Calculated properties

F8MgY2 (space group C2/m, no. 12), (0 0 1)-oriented surface, 12.9 Å thick film by TASK (remark: doubtful: the result may have an error that comes from the set-up or the analysis) => theoretical band gap Eg 8.31 eV